Computed values

Q: What does PBEsol give for trigonal ordered MnS<sub>0.5</sub>Se<sub>0.5</sub>(11-20) (space group P3m1, trigonal) (8.0 Å thick film) (remark: not the ground state)?
A: The magnetic moment is 2.48 μB per atom.

Q: What does PBE give for monoclinic CoCu(100) (space group C2/m, monoclinic) (16.4 Å thick film)?
A: The magnetic moment is 0.81 μB per atom.